Crystal  Space group  System  Method  Remark  Result
ZrO2 (zirconia)  Pca21, orthorhombic  interstitial H (H_i)  DD-RSH-CAM  -  d_min(H–O), q = +1 0.97 angstrom; d_min(H–Zr), q = -1 1.99 angstrom
magnesium aluminate spinel  Fd-3m, cubic  interstitial H (H_i)  r²SCAN  -  d_min(H–O), q = +1 0.99 angstrom
rutile titanium dioxide  P42/mnm, tetragonal  interstitial H (H_i)  HSE  -  d_min(H–O), q = +1 0.97 angstrom; d_min(H–O), q = 0 0.97 angstrom
ferroelectric lithium niobate  R3c, rhombohedral  substitutional H on the O site (H_O)  r²SCAN  -  d_min(H–O), q = +3 0.99 angstrom; magnitude of the H displacement from its lattice site for defect charge +3 2.95 angstrom; d_min(H–Nb), q = 0 1.98 angstrom; magnitude of the H displacement from its lattice site for defect charge 0 0.08 angstrom
ceria (CeO2)  Fm-3m, cubic  substitutional H on the O site (H_O)  HSE  this charge state isn't settled  d_min(H–O), q = +3 0.97 angstrom; magnitude of the H displacement from its lattice site for defect charge +3 1.95 angstrom; d_min(H–Ce), q = +1 2.43 angstrom; magnitude of the H displacement from its lattice site for defect charge +1 0.00 angstrom; d_min(H–Ce), q = 0 2.41 angstrom; magnitude of the H displacement from its lattice site for defect charge 0 0.08 angstrom
cubic Sc2O3  Ia-3  interstitial H  DD-RSH-CAM  -  d_min(H–O), q = +1 0.97 angstrom; d_min(H–Sc), q = -1 2.10 angstrom
monoclinic gallium oxide  -  interstitial H (H_i)  HSE  -  d_min(H–O), q = +1 1.10 angstrom
HfSiO4  I41/amd  interstitial H  DD-RSH-CAM  -  d_min(H–O), q = +1 0.98 angstrom; d_min(H–Si), q = -1 1.60 angstrom